Simulation summary

Calculations on an O atom (bonded to 1 In, 1 Ga and 1 Zn; to 1 In and 2 Ga without the defect; 3.88 Å from the defect) at interstitial H (charge +1; as a hydroxyl; nearest metals Ga at 2.4 Å, Ga at 2.5 Å, Zn at 2.9 Å, Zn at 3.1 Å and Ga at 3.2 Å) in underdense amorphous InGaZnO4 of density 5.24 g/cm³ with LAK on r2SCAN geometries (remark: such values missed their lab check; a learned potential made the glass) yield a C_Q (e²qQ/h) of ¹⁷O of 2.90 MHz.